Simulation summary

We ran r2SCAN on TaRu3Ga2 [P4/mmm] and found that its ε′(633 nm) is 16 and its ε2 at 633 nm is 19. We ran r2SCAN on Sr6Au5P [Immm] and found that its atomic volume is 27.3 Å³/atom.